Computed values

| Formula | Space group | Functional | ⟨q_Bader⟩(Y) [e] | ⟨q_Bader⟩(Rh) [e] | ⟨q_Bader⟩(As) [e] |
|---|---|---|---|---|---|
| As2Rh5Y2 | P4/mmm, No. 123 | r²SCAN | 1.79 | -0.62 | -0.24 |